Relaxed structures from a DFT study of these cases:
- an O vacancy with added F near the interface of monoclinic HfO2(001) on amorphous SiO2
- an O vacancy near the interface of monoclinic HfO2(001) on amorphous SiO2

They can include metastable forms and reference structures, such as a clean host or a free molecule. Learned potentials proposed many of the starting structures, and made any amorphous part.

A periodic cell (FHf50O177Si39, net moment 1 μB), relaxed in r2SCAN:
267
Lattice="11.4649 0 0 0.1224 11.5557 0 0 0 26.6217" pbc="T T T"
O 10.486 1.843 0.114
O 0.523 4.092 0.064
O 2.878 8.652 0.112
O 7.929 8.839 0.116
O 3.444 11.331 0.097
O 1.163 6.745 0.211
O 6.152 4.172 0.305
O 2.775 2.308 0.516
O 9.637 5.315 0.533
O 0.584 9.325 0.529
O 7.45 0.255 0.636
Hf 5.675 11.412 0.694
O 5.446 7.017 0.78
Hf 3.534 6.788 0.977
Hf 9.989 9.029 0.987
Hf 0.775 2.248 1.233
Hf 7.755 4.504 1.251
Hf 9.119 0.801 1.417
Hf 4.725 3.202 1.39
Hf 0.127 5.598 1.595
Hf 2.405 10.113 1.567
Hf 6.816 7.999 1.691
O 1.19 0.33 1.787
O 8.303 2.699 1.814
O 3.606 4.901 1.759
O 5.846 9.739 1.896
O 10.625 7.368 2.01
O 5.472 1.459 2.368
O 10.128 10.704 2.408
O 7.747 6.178 2.474
O 0.91 3.788 2.553
O 3.289 8.37 2.587
O 10.81 1.764 2.748
O 8.609 8.686 2.732
O 6.29 4.036 2.827
O 1.683 6.29 2.822
O 3.856 10.982 2.79
O 3.541 2.864 3.239
O 10.329 5.135 3.247
O 8.145 0.577 3.305
O 1.244 9.752 3.284
O 5.893 7.599 3.516
Hf 0.207 0.019 3.667
Hf 7.139 2.312 3.698
Hf 2.62 4.631 3.707
Hf 9.49 6.987 3.724
Hf 4.836 9.366 3.764
Hf 3.973 1.068 4.044
Hf 1.773 7.95 4.144
Hf 8.665 10.315 4.112
Hf 10.857 3.369 4.168
Hf 6.318 5.7 4.185
O 1.936 0.793 4.426
O 8.85 3.065 4.507
O 4.318 5.413 4.479
O 6.651 10.055 4.462
O 11.227 7.576 4.572
O 5.867 1.327 5.048
O 1.311 3.653 5.108
O 8.221 5.943 5.13
O 10.547 10.569 5.06
O 3.651 8.262 5.179
O 11.146 1.486 5.337
O 6.592 3.792 5.386
O 2.062 6.1 5.422
O 8.947 8.403 5.382
O 4.37 10.738 5.365
O 3.595 2.06 5.914
O 1.364 9.002 5.93
O 10.499 4.386 5.987
O 8.278 11.292 5.955
O 5.956 6.594 6.069
Hf 1.59 1.756 6.292
Hf 10.848 8.643 6.35
Hf 6.278 10.971 6.313
Hf 8.471 4.06 6.364
Hf 3.928 6.376 6.387
Hf 9.894 0.448 6.726
Hf 5.325 2.755 6.732
Hf 0.769 5.096 6.794
Hf 7.7 7.357 6.804
Hf 3.11 9.667 6.766
O 8.939 2.235 7.12
O 4.351 4.536 7.133
O 6.704 9.13 7.102
O 2.165 11.473 7.082
O 11.317 6.887 7.24
O 6.208 1.053 7.675
O 1.649 3.382 7.717
O 10.887 10.293 7.666
O 8.586 5.662 7.788
O 4.008 7.97 7.79
O 0.105 1.313 7.925
O 7.002 3.64 7.986
O 2.451 5.954 8.048
O 9.348 8.214 8.041
O 4.784 10.524 7.955
O 1.998 9.302 8.525
O 8.861 0.117 8.563
O 4.261 2.426 8.559
O 11.196 4.773 8.652
O 6.665 7.059 8.69
Hf 1.067 11.12 8.878
Hf 7.893 1.888 8.954
Hf 3.33 4.23 8.962
Hf 5.67 8.813 8.957
Hf 10.233 6.545 9.095
Hf 4.728 0.596 9.304
Hf 0.148 2.925 9.351
Hf 7.125 5.217 9.44
Hf 9.392 9.845 9.37
Hf 2.493 7.569 9.473
O 7.399 9.555 9.719
O 2.72 0.155 9.755
O 9.636 2.59 9.76
O 5.075 4.944 9.827
O 0.539 7.166 9.941
O 11.276 10.124 10.241
O 6.587 0.782 10.256
O 2.064 3.124 10.304
O 8.972 5.446 10.445
O 4.406 7.755 10.444
O 0.422 1.014 10.47
O 7.235 3.401 10.516
O 2.803 5.577 10.632
O 5.132 10.209 10.553
O 9.704 7.958 10.741
O 4.343 1.558 11.11
O 2.133 8.949 11.16
O 8.988 10.946 11.154
O 11.287 3.808 11.278
Hf 2.314 1.316 11.396
O 6.697 6.114 11.522
Hf 9.176 3.546 11.579
Hf 4.716 5.863 11.629
Hf 7.091 10.436 11.616
Hf 0.108 8.29 11.74
Hf 6.241 2.161 11.812
Hf 3.89 9.414 11.939
Hf 10.752 11.547 11.858
Hf 1.557 4.571 12.053
Hf 8.428 6.974 12.341
O 7.552 8.722 12.353
O 5.044 3.814 12.487
O 1.481 6.899 12.543
O 3.082 11.242 12.66
O 11.031 9.879 12.785
O 0.819 0.679 12.95
O 9.707 1.631 12.886
O 2.582 2.865 12.853
O 7.272 0.609 12.967
O 4.027 7.702 13.034
O 7.621 3.055 13.131
O 9.363 4.916 13.075
O 5.514 10.467 13.086
O 10.486 7.072 13.168
O 3.291 5.382 13.257
Si 4.055 3.03 13.537
Si 2.716 6.863 13.584
O 4.813 1.524 13.678
Si 8.296 1.688 13.703
O 0.498 4.804 13.673
Si 1.871 11.232 13.79
Si 10.581 5.574 13.922
O 1.823 9.605 14.025
O 8.036 6.877 14.333
Si 5.286 11.537 14.279
O 3.946 3.525 15.03
O 2.259 7.321 15.081
O 4.176 10.755 15.175
F 10.432 11.066 15.161
O 1.853 0.316 15.284
O 8.258 1.707 15.336
O 6.233 0.24 15.442
Si 1.581 8.758 15.417
O 10.41 5.406 15.529
O 8.854 9.069 15.576
Si 8.139 7.6 15.745
O 11.467 8.71 15.68
Si 10.245 9.727 15.991
Si 3.006 11.024 16.242
Si 6.943 1.411 16.281
O 6.678 7.806 16.386
O 6.015 2.743 16.472
Si 4.615 3.581 16.481
O 2.321 9.591 16.601
O 4.758 5.157 16.799
O 8.943 6.85 16.969
Si 10.213 5.86 17.06
O 3.36 0.283 17.524
O 3.511 2.937 17.466
O 10.301 10.168 17.523
O 11.534 6.657 17.581
O 4.505 7.731 17.651
O 7.227 0.792 17.751
Si 6.03 8.314 17.761
O 6.305 9.9 17.836
Si 4.143 6.162 17.918
O 2.556 5.996 18.055
O 10.002 4.671 18.183
Si 3.054 1.666 18.33
O 1.479 1.688 18.651
Si 1.158 6.39 18.746
Si 7.03 11.058 18.712
Si 10.071 10.529 19.072
O 6.602 7.699 19.164
O 4.887 5.698 19.278
O 8.47 10.625 19.341
O 10.729 0.348 19.392
O 3.969 1.684 19.64
O 1.345 7.716 19.633
Si 10.685 4.372 19.655
O 0.623 5.185 19.683
Si 0.363 1.453 19.811
O 5.95 11.349 19.88
O 10.998 2.822 19.951
O 10.75 9.37 19.978
Si 6.09 6.445 20.051
O 7.333 5.459 20.3
Si 0.745 8.907 20.519
O 1.827 10.124 20.455
Si 4.815 0.775 20.667
O 9.759 4.858 20.892
O 1.165 1.002 21.167
O 5.82 1.736 21.472
Si 8.295 5.023 21.528
O 5.45 6.842 21.496
O 3.67 0.008 21.556
Si 2.187 11.25 21.581
O 5.192 4.209 21.982
O 7.722 3.605 22.129
O 0.589 8.465 22.072
Si 6.221 3.011 22.357
Si 5.018 5.713 22.576
O 8.277 6.201 22.668
O 1.701 10.633 23.021
O 3.531 5.849 23.128
Si 0.751 9.342 23.422
O 6.039 2.467 23.881
O 6 5.825 23.857
O 10.77 9.81 23.947
Si 7.389 6.608 23.984
O 10.123 0.7 24.335
O 7.102 8.17 24.256
O 11.223 2.99 24.427
O 1.709 4.668 24.375
O 8.274 10.409 24.503
O 3.519 1.438 24.592
Si 3.213 5.181 24.581
O 1.346 8.429 24.612
O 10.716 5.514 24.763
Si 9.803 10.763 24.807
Si 4.802 2.433 24.902
O 4.146 3.898 24.94
Si 0.326 4.362 25.075
Si 11.082 1.613 25.215
O 8.15 6.03 25.296
Si 7.264 9.413 25.302
O 1.118 1.069 25.674
O 3.441 6.225 25.734
O 5.935 10.205 25.724
Si 9.686 6.228 25.781
Si 2.751 1.099 25.984
O 10.136 7.74 26.008
Si 1.378 8.231 26.211
O 5.218 1.835 26.37
O 9.97 10.768 26.425

A periodic cell (FHf50O177Si39, net moment 1 μB), relaxed in r2SCAN:
267
Lattice="11.4649 0 0 0.1224 11.5557 0 0 0 26.6217" pbc="T T T"
O 10.498 1.813 0.114
O 0.507 4.067 0.069
O 2.881 8.631 0.087
O 7.934 8.796 0.089
O 3.448 11.313 0.075
O 1.172 6.721 0.219
O 6.187 4.154 0.306
O 2.785 2.29 0.505
O 9.63 5.315 0.494
O 0.592 9.303 0.509
O 7.461 0.234 0.626
Hf 5.689 11.387 0.673
O 5.455 7.003 0.757
Hf 3.545 6.774 0.969
Hf 9.997 9.009 0.971
Hf 0.788 2.231 1.226
Hf 7.786 4.485 1.254
Hf 9.131 0.775 1.406
Hf 4.747 3.187 1.381
Hf 2.414 10.095 1.542
Hf 0.132 5.578 1.585
Hf 6.828 7.977 1.672
O 1.198 0.309 1.768
O 8.327 2.679 1.816
O 3.629 4.891 1.755
O 5.865 9.721 1.883
O 10.636 7.351 2.001
O 5.487 1.446 2.364
O 10.143 10.684 2.402
O 0.923 3.773 2.548
O 7.758 6.165 2.468
O 3.3 8.356 2.566
O 10.828 1.746 2.745
O 8.62 8.671 2.718
O 6.309 4.019 2.829
O 1.691 6.271 2.818
O 3.87 10.969 2.766
O 3.557 2.854 3.223
O 10.322 5.113 3.222
O 8.155 0.558 3.288
O 1.259 9.738 3.268
O 5.897 7.582 3.496
Hf 0.232 0.006 3.654
Hf 7.163 2.297 3.691
Hf 2.639 4.619 3.697
Hf 9.506 6.978 3.712
Hf 4.853 9.357 3.742
Hf 3.992 1.057 4.021
Hf 1.788 7.937 4.128
Hf 8.686 10.304 4.098
Hf 10.876 3.357 4.158
Hf 6.333 5.693 4.176
O 1.954 0.795 4.404
O 8.871 3.044 4.513
O 4.337 5.397 4.479
O 6.671 10.037 4.456
O 11.242 7.559 4.567
O 5.884 1.324 5.036
O 10.568 10.56 5.049
O 1.327 3.648 5.1
O 8.239 5.94 5.119
O 3.665 8.26 5.154
O 11.169 1.481 5.336
O 4.391 10.738 5.339
O 6.621 3.796 5.392
O 2.082 6.093 5.42
O 8.969 8.4 5.373
O 3.616 2.065 5.897
O 1.382 8.99 5.913
O 8.3 11.316 5.924
O 10.519 4.403 5.96
O 5.977 6.61 6.053
Hf 1.612 1.757 6.282
Hf 10.873 8.637 6.343
Hf 6.3 10.981 6.291
Hf 8.5 4.075 6.353
Hf 3.947 6.379 6.38
Hf 9.925 0.433 6.71
Hf 5.335 2.767 6.715
Hf 3.128 9.67 6.736
Hf 0.792 5.085 6.789
Hf 7.722 7.361 6.79
O 2.165 11.467 7.039
O 9.001 2.258 7.136
O 4.393 4.557 7.143
O 6.749 9.147 7.104
O 11.347 6.883 7.246
O 6.239 1.071 7.657
O 1.676 3.377 7.707
O 10.908 10.297 7.65
O 8.601 5.676 7.773
O 4.03 7.984 7.758
O 0.126 1.314 7.939
O 4.809 10.545 7.922
O 7.043 3.649 8.001
O 9.376 8.216 8.036
O 2.472 5.944 8.051
O 8.846 0.101 8.517
O 4.298 2.455 8.535
O 2.023 9.318 8.497
O 11.179 4.737 8.63
O 6.686 7.056 8.68
Hf 7.947 1.9 8.91
Hf 5.697 8.834 8.935
Hf 1.118 11.138 8.873
Hf 3.357 4.24 8.98
Hf 10.261 6.548 9.085
Hf 4.747 0.625 9.278
Hf 0.193 2.92 9.367
Hf 7.128 5.234 9.439
Hf 9.412 9.854 9.361
Hf 2.511 7.588 9.458
O 2.752 0.257 9.667
O 7.43 9.538 9.752
O 9.671 2.459 9.882
O 5.121 4.915 9.879
O 0.551 7.139 9.947
O 11.289 10.15 10.219
O 6.627 0.874 10.256
O 2.057 3.206 10.294
O 8.993 5.409 10.402
O 4.451 7.772 10.372
O 0.5 1.016 10.506
O 7.366 3.328 10.539
O 5.185 10.274 10.494
O 2.857 5.644 10.653
O 9.715 7.96 10.739
O 4.36 1.667 11.06
O 2.132 8.909 11.098
O 9.005 11.021 11.124
O 11.295 3.894 11.266
Hf 2.359 1.254 11.501
O 6.739 6.172 11.522
Hf 9.255 3.671 11.595
Hf 4.733 5.965 11.648
Hf 7.11 10.498 11.606
Hf 0.116 8.341 11.72
Hf 10.657 0.055 11.825
Hf 6.163 2.243 11.796
Hf 3.888 9.523 11.862
Hf 1.591 4.637 12.036
Hf 8.412 7.063 12.436
O 7.62 8.832 12.442
O 3.079 11.193 12.376
O 5.036 3.894 12.533
O 1.471 6.989 12.593
O 11.015 9.94 12.745
O 9.669 1.703 12.819
O 2.576 2.949 12.828
O 7.24 0.726 12.88
O 0.819 0.832 13.04
O 7.642 3.133 13.048
O 4.061 7.775 12.958
O 9.418 4.979 13.095
O 5.509 10.536 13.06
O 10.47 7.154 13.224
O 3.303 5.486 13.292
O 4.769 1.603 13.611
Si 4.017 3.116 13.563
Si 2.749 6.995 13.579
Si 8.271 1.766 13.662
O 0.53 4.865 13.659
Si 10.636 5.652 13.951
Si 5.053 0.051 14.225
Si 0.867 0.065 14.448
O 7.944 6.827 14.377
O 1.477 10.059 14.351
F 10.841 0.222 14.989
O 2.389 7.635 15.022
O 3.854 3.515 15.076
O 4.003 10.935 15.089
O 8.188 1.761 15.286
O 6.152 0.299 15.366
O 10.481 5.456 15.549
Si 1.579 8.949 15.543
O 1.768 0.683 15.647
Si 7.982 7.202 15.932
O 11.552 8.542 15.953
Si 10.182 9.449 16.092
Si 6.868 1.444 16.236
O 8.92 8.479 16.247
Si 2.988 11.212 16.303
O 6.513 7.595 16.447
O 5.959 2.79 16.462
Si 4.552 3.631 16.518
O 2.348 9.773 16.722
O 4.644 5.222 16.782
O 8.534 6.077 16.997
Si 10.069 5.577 17.108
O 10.354 10.312 17.458
O 3.535 0.385 17.564
O 3.5 3.023 17.577
O 7.168 0.775 17.676
O 4.352 7.78 17.681
O 11.164 6.586 17.781
Si 5.911 8.275 17.77
O 6.299 9.843 17.767
O 2.357 6.053 17.919
Si 3.963 6.206 17.892
O 10.111 4.287 18.128
Si 3.1 1.709 18.41
Si 7.01 11.027 18.631
O 1.52 1.642 18.726
Si 0.989 6.351 18.74
Si 10.073 10.551 19.023
O 6.464 7.673 19.184
O 4.678 5.72 19.269
O 8.46 10.631 19.256
O 10.74 0.337 19.448
O 1.247 7.656 19.632
O 3.991 1.725 19.74
Si 10.707 4.227 19.665
O 0.616 5.092 19.686
O 5.938 11.323 19.806
Si 0.412 1.385 19.893
O 10.712 9.36 19.926
Si 5.947 6.39 20.022
O 11.07 2.747 20.157
O 7.186 5.377 20.228
Si 0.683 8.873 20.502
O 1.817 10.043 20.453
Si 4.841 0.719 20.67
O 9.666 4.828 20.752
O 1.219 0.904 21.23
Si 8.217 4.989 21.421
O 5.862 1.626 21.52
O 5.374 6.768 21.495
O 3.837 11.445 21.527
Si 2.234 11.139 21.587
O 5.163 4.119 21.995
O 7.705 3.571 22.077
O 0.511 8.436 22.057
Si 6.228 2.946 22.354
O 8.221 6.186 22.547
Si 4.995 5.63 22.578
O 1.769 10.518 23.031
O 3.516 5.772 23.145
Si 0.754 9.278 23.415
O 6.006 5.776 23.834
O 6.077 2.441 23.896
Si 7.389 6.582 23.905
O 10.803 9.8 23.968
O 7.091 8.139 24.213
O 10.115 0.679 24.333
O 11.176 2.98 24.43
O 1.74 4.551 24.406
O 8.289 10.365 24.486
O 3.546 1.423 24.585
Si 3.223 5.122 24.605
O 1.333 8.34 24.595
O 10.777 5.526 24.749
Si 9.809 10.739 24.804
Si 4.835 2.405 24.908
O 4.191 3.873 24.987
Si 0.329 4.33 25.076
Si 11.077 1.594 25.207
O 8.201 6.013 25.187
Si 7.268 9.371 25.273
O 1.127 1.069 25.647
O 3.429 6.193 25.735
Si 9.706 6.223 25.736
O 5.949 10.175 25.708
Si 2.758 1.087 25.967
O 10.153 7.732 25.991
Si 1.38 8.197 26.197
O 5.243 1.807 26.377
O 9.967 10.75 26.423

A periodic cell (FHf50O177Si39, charge -1), relaxed in r2SCAN:
267
Lattice="11.4649 0 0 0.1224 11.5557 0 0 0 26.6217" pbc="T T T"
O 10.493 1.851 0.105
O 0.535 4.096 0.052
O 2.867 8.658 0.077
O 7.933 8.861 0.126
O 3.446 11.332 0.089
O 1.163 6.743 0.195
O 6.133 4.183 0.295
O 2.768 2.306 0.508
O 9.644 5.303 0.545
O 0.577 9.32 0.499
O 7.447 0.265 0.628
Hf 5.67 11.423 0.701
O 5.446 7.033 0.761
Hf 3.534 6.797 0.953
Hf 9.988 9.031 0.986
Hf 0.775 2.245 1.23
Hf 7.741 4.508 1.237
Hf 9.117 0.802 1.41
Hf 4.716 3.21 1.391
Hf 0.129 5.598 1.591
Hf 2.396 10.108 1.55
O 3.595 4.912 1.741
Hf 6.814 8.004 1.691
O 1.182 0.325 1.775
O 8.297 2.702 1.795
O 5.845 9.745 1.89
O 10.626 7.37 2.003
O 5.463 1.457 2.357
O 10.124 10.701 2.403
O 0.907 3.785 2.544
O 7.739 6.178 2.461
O 3.281 8.369 2.56
O 10.807 1.758 2.745
O 8.608 8.682 2.734
O 6.284 4.035 2.814
O 1.673 6.29 2.819
O 3.847 10.981 2.777
O 3.541 2.871 3.235
O 10.334 5.136 3.242
O 8.141 0.576 3.293
O 1.239 9.75 3.274
O 5.882 7.599 3.503
Hf 0.205 0.017 3.669
Hf 7.134 2.312 3.69
Hf 2.609 4.636 3.708
Hf 9.49 6.986 3.725
Hf 4.824 9.368 3.758
Hf 3.962 1.067 4.038
Hf 1.763 7.947 4.142
Hf 8.66 10.315 4.115
Hf 10.855 3.366 4.166
Hf 6.312 5.702 4.18
O 1.926 0.802 4.408
O 8.846 3.065 4.487
O 4.313 5.412 4.465
O 6.644 10.05 4.453
O 11.219 7.575 4.569
O 5.859 1.331 5.027
O 1.307 3.651 5.101
O 8.216 5.944 5.113
O 10.546 10.565 5.06
O 3.638 8.267 5.16
O 11.143 1.482 5.352
O 6.591 3.796 5.373
O 2.057 6.094 5.412
O 8.945 8.401 5.387
O 4.361 10.74 5.354
O 3.585 2.043 5.911
O 1.353 8.976 5.935
O 8.274 11.29 5.945
O 10.489 4.386 5.964
O 5.95 6.596 6.056
Hf 1.581 1.738 6.309
Hf 6.268 10.964 6.31
Hf 8.468 4.062 6.35
Hf 3.917 6.37 6.386
Hf 10.841 8.627 6.371
Hf 9.899 0.419 6.738
Hf 5.311 2.761 6.718
Hf 0.766 5.071 6.798
Hf 7.693 7.357 6.807
Hf 3.09 9.669 6.768
O 2.107 11.447 7.046
O 8.936 2.225 7.093
O 4.346 4.538 7.12
O 6.696 9.129 7.098
O 11.313 6.868 7.237
O 6.196 1.052 7.643
O 1.643 3.353 7.709
O 10.88 10.272 7.679
O 8.567 5.655 7.761
O 3.99 7.962 7.77
O 4.769 10.524 7.943
O 0.084 1.289 7.98
O 7.004 3.635 7.977
O 2.436 5.922 8.04
O 9.342 8.196 8.061
O 8.835 0.093 8.548
O 4.284 2.448 8.542
O 2.003 9.316 8.54
O 11.157 4.723 8.611
O 6.659 7.048 8.683
Hf 7.9 1.887 8.904
Hf 1.056 11.12 8.932
Hf 3.315 4.219 8.981
Hf 5.652 8.815 8.963
Hf 10.224 6.52 9.1
Hf 4.704 0.612 9.291
Hf 0.14 2.912 9.392
Hf 7.107 5.215 9.436
Hf 9.382 9.838 9.414
Hf 2.485 7.553 9.476
O 2.684 0.298 9.636
O 7.376 9.543 9.727
O 9.613 2.52 9.789
O 5.085 4.916 9.833
O 0.523 7.086 9.947
O 6.593 0.852 10.228
O 2.023 3.186 10.299
O 11.265 10.127 10.278
O 8.951 5.433 10.388
O 4.428 7.742 10.395
O 7.316 3.322 10.522
O 5.106 10.234 10.54
O 0.431 1.004 10.636
O 2.821 5.61 10.641
O 9.695 7.932 10.778
O 4.313 1.599 11.068
O 2.108 8.782 11.143
O 11.241 3.922 11.229
O 8.963 10.888 11.179
Hf 2.33 1.219 11.511
O 6.715 6.105 11.522
Hf 9.174 3.596 11.611
Hf 4.717 5.91 11.626
Hf 7.032 10.434 11.631
Hf 6.161 2.194 11.816
Hf 0.131 8.211 11.776
Hf 3.835 9.453 11.946
Hf 1.527 4.583 12.03
Hf 10.732 11.501 11.973
O 2.914 11.112 12.307
Hf 8.416 7.014 12.393
O 7.457 8.72 12.389
O 5.028 3.87 12.463
O 9.687 1.799 12.555
O 1.481 6.826 12.645
O 7.139 0.628 12.809
O 2.529 2.878 12.833
O 11.072 9.756 12.84
O 7.667 2.926 13.03
O 4.027 7.649 13.002
O 9.302 4.938 13.089
O 5.367 10.502 13.133
O 10.5 7.02 13.201
O 3.309 5.316 13.273
O 0.544 0.497 13.393
Si 3.987 3.152 13.522
Si 8.384 1.469 13.603
O 4.806 1.653 13.573
Si 2.762 6.808 13.63
O 0.443 4.709 13.66
F 9.321 11.525 13.867
Si 10.56 5.521 13.951
Si 5.004 0.116 14.238
O 1.739 9.613 14.287
O 8.114 6.921 14.386
Si 0.68 10.934 14.567
O 3.849 3.497 15.054
O 3.806 11.334 15.055
O 8.19 1.745 15.237
O 2.447 7.234 15.158
O 6.137 0.241 15.37
O 9.236 9.024 15.493
O 10.382 5.292 15.553
Si 1.815 8.663 15.62
Si 8.368 7.674 15.775
O 1.31 0.099 15.891
Si 10.627 9.748 15.91
Si 6.913 1.407 16.178
O 0.301 8.555 16.17
Si 2.878 11.094 16.338
O 5.983 2.733 16.41
O 6.927 7.972 16.43
Si 4.599 3.567 16.467
O 4.8 5.143 16.744
O 2.758 9.492 16.66
O 9.106 6.867 17.014
Si 10.289 5.774 17.093
O 10.34 10.447 17.357
O 3.534 2.977 17.52
O 0.241 6.403 17.549
O 3.363 0.312 17.615
O 4.675 7.676 17.61
O 7.218 0.811 17.659
Si 6.151 8.35 17.772
Si 4.28 6.133 17.914
O 6.268 9.947 17.877
O 2.71 5.979 18.183
O 10.024 4.647 18.28
Si 3.082 1.707 18.388
O 1.512 1.787 18.732
Si 7.063 11.114 18.665
Si 1.259 6.302 18.786
Si 10.123 10.603 18.935
O 5.09 5.651 19.229
O 6.708 7.742 19.192
O 8.522 10.671 19.244
O 10.775 0.376 19.426
O 1.339 7.673 19.624
O 4.005 1.743 19.701
Si 10.74 4.363 19.74
O 0.708 5.128 19.757
O 10.794 9.375 19.773
Si 0.4 1.47 19.866
O 6.04 11.438 19.878
O 11.009 2.814 20.078
Si 6.206 6.468 20.05
O 7.455 5.51 20.355
Si 0.733 8.909 20.439
O 1.848 10.1 20.425
Si 4.86 0.794 20.679
O 9.847 4.883 20.996
O 1.213 0.973 21.203
O 5.485 6.845 21.469
O 3.841 11.517 21.524
O 5.839 1.728 21.552
Si 8.369 5.039 21.597
Si 2.234 11.208 21.56
O 5.234 4.217 21.972
O 0.501 8.509 22.004
O 7.761 3.619 22.167
Si 6.256 3.027 22.385
Si 5.041 5.722 22.549
O 8.322 6.204 22.75
O 1.752 10.575 22.999
O 3.547 5.851 23.09
Si 0.741 9.33 23.38
O 6.065 2.523 23.924
O 5.997 5.84 23.852
O 10.786 9.837 23.945
Si 7.386 6.61 24.027
O 10.115 0.717 24.334
O 7.102 8.173 24.284
O 11.255 2.99 24.414
O 1.688 4.735 24.351
O 8.281 10.412 24.5
O 3.532 1.442 24.586
Si 3.209 5.206 24.55
O 1.316 8.391 24.571
O 10.677 5.495 24.764
Si 9.808 10.775 24.804
Si 4.8 2.455 24.907
O 4.111 3.906 24.924
Si 0.326 4.374 25.067
Si 11.093 1.618 25.206
Si 7.267 9.43 25.312
O 8.115 6.026 25.361
O 1.124 1.058 25.657
O 3.451 6.251 25.7
O 5.936 10.221 25.722
Si 9.671 6.218 25.797
Si 2.755 1.099 25.974
O 10.121 7.732 26.004
Si 1.369 8.225 26.177
O 5.207 1.85 26.375
O 9.972 10.777 26.422
